compound & symmetry & system & functional & remark & result & expt. \\
\hline
LiGe10MoTe8Se4 & P3m1 & - & r²SCAN+rVV10 & - & mean atomic volume 25.3 Å³ per atom & - \\
ZnBe4Te5 & R3m, rhombohedral & hydrogen in an interstitial position (H(i)) & r²SCAN, against HSE06's band edges & - & donor ionization energy 2.07 eV; acceptor ionisation energy (EA − EV) 0.46 eV; deepest defect level measured from the nearest band edge 0.46 eV; ΔE_form(H_i, q = +1) at the VBM 1.68 eV & - \\
MgZnBe2Se3S & Pm, monoclinic & - & r²SCAN+rVV10 & - & calculated density 3.97 g/cm3; E_compound − E_competing phases 53 meV per atom; atomization energy per atom 3.87 eV per atom & - \\
Cd4Ta3SbO14 & R-3m, rhombohedral & - & DFT-HSE06 & - & theoretical smallest direct band-gap energy Eg,dir 3.99 eV; theoretical band gap including spin-orbit coupling 3.58 eV & - \\
KGdRu3Si2As & P4/nmm, tetragonal & - & DFT-r2SCAN & - & ΔHf -0.77 eV per atom & - \\
Hf7Al2C5 & R-3m, rhombohedral & (01-15) surface & DFT-r2SCAN & - & surface energy γ 2.26 J/m2 & - \\
TlAg2AlS4 & I-4, tetragonal & (110) surface & r²SCAN+rVV10 & - & surface energy γ 0.58 J/m2 & - \\
KBaPdTaO6 & Pnnm, orthorhombic & - & r²SCAN+rVV10 & - & bulk elastic modulus 157 GPa & - \\
PdIrO4 & P2/m & (10-2) surface & DFT-r2SCAN & - & surface energy γ 1.33 J/m2 & - \\
Ba2SiSe4 & Pnma, orthorhombic & - & r²SCAN+rVV10 & - & ΔHf -1.70 eV per atom & - \\
Sr3Ga2O6 & I4/mmm, tetragonal & - & r²SCAN+rVV10 & - & calculated density 5.59 g/cm3; E_compound − E_competing phases 3 meV per atom; atomization energy per atom 5.35 eV per atom & - \\
Na2MgB4 & R-3m, rhombohedral & (0001) surface & DFT-r2SCAN & - & electron work function 3.57 eV & - \\
Li4Cu2SbP & Pmn21, orthorhombic & (100) surface & DFT-r2SCAN & - & surface energy γ 0.39 J/m2 & - \\
Sc2ZnS & Cmcm, orthorhombic & - & DFT-r2SCAN & - & G 51 GPa; modulus of elasticity 129 GPa & - \\
CsSc3O5 & P-6m2, hexagonal & - & DFT-r2SCAN & - & area fraction of the dominant facet family in the Wulff shape 67 %; elongation of the Wulff shape 1; sphericity of the Wulff shape 0.69; energy of formation of a 5 nm nanocrystal -3.249 eV per atom & - \\
NiSi2 & Fm-3m & - & DFT-r2SCAN & - & G 58.2 GPa; modulus of elasticity 156 GPa & - \\
Sr4YBiSe4 & I4/m, tetragonal & - & DFT-r2SCAN & - & total magnetic moment per atom 0.00 μB/atom & - \\
Zr5Ge3Te & Cmcm, orthorhombic & - & DFT-r2SCAN & - & mean atomic volume 19.8 Å³ per atom & - \\
Re5CN & P-3m1 & - & DFT-r2SCAN & - & mean atomic volume 11.9 Å³ per atom & - \\
Cd15PbGe8Si8P32 & P2, monoclinic & (101) surface & DFT-r2SCAN & - & surface energy γ 0.70 J/m2 & - \\
BaTb2S4 & Pnma, orthorhombic & (001) surface & DFT-r2SCAN & - & surface energy γ 0.67 J/m2 & - \\
HfOSe & P213, cubic & - & DFT-HSE06 & - & theoretical smallest direct band-gap energy Eg,dir 4.15 eV & - \\
RaHfN2 & R-3m, rhombohedral & - & r²SCAN+rVV10 & - & G 98 GPa; modulus of elasticity 241 GPa & - \\
K2Na2GaVN4 & P21/c, monoclinic & - & DFT-r2SCAN & - & ΔHf -0.53 eV per atom & - \\
iron monoxide (FeO) & C2/c, monoclinic & - & r²SCAN+U & - & calculated density 5.80 g/cm3; E_compound − E_competing phases 18 meV per atom & FeO (Fm-3m): density 5.8 g/cm³ (293 K) \\
La2Th2CN3 & R-3m, rhombohedral & - & DFT-r2SCAN & - & calculated density 8.92 g/cm3; E_compound − E_competing phases 17 meV per atom; atomization energy per atom 6.56 eV per atom; N(EF) 0.21 per eV per atom & - \\
Bi7AlSi8O28 & P1 & - & B3LYP & - & calculated density 5.95 g/cm3; E_compound − E_competing phases 76 meV per atom & - \\
LiGdCu8Sb6F48 & Fm-3m, cubic & - & DFT-r2SCAN & - & G 13 GPa; modulus of elasticity 35 GPa & - \\
HoZnPO & P63mc, hexagonal & hydrogen in an interstitial position (H(i)) & a hydrogen-like model (on r²SCAN's band mass) & a hydrogen-like estimate; 4f levels left out & deepest defect level measured from the nearest band edge 0.03 eV; acceptor ionisation energy (EA − EV) 0.03 eV & - \\
Pt3GeBi5 & P31m, trigonal & - & r²SCAN+rVV10 & - & bulk elastic modulus 64 GPa & - \\
Nb3O7 & C2/m & - & DFT-r2SCAN & - & bulk elastic modulus 176 GPa & - \\
NaTi17Ta3C14O10 & P-3m1, trigonal & - & DFT-r2SCAN & - & mean atomic volume 11.2 Å³ per atom & - \\